| Compound | Case | Functional | Remark | Distance of closest approach (at 1 eV) [Å] | Distance of closest approach (at 3 eV) [Å] | Distance of closest approach (at 10 eV) [Å] | Distance of closest approach (at 30 eV) [Å] | Distance of closest approach (at 100 eV) [Å] | Distance of closest approach (at 300 eV) [Å] |
|---|---|---|---|---|---|---|---|---|---|
| an isolated pair of neutral P and Se atoms | lowest electronic state found, head-on collision, by centre-of-mass energy | scalar-relativistic Hartree-Fock | not checked against measurements | 1.710 | 1.629 | 1.471 | 1.265 | 0.982 | 0.725 |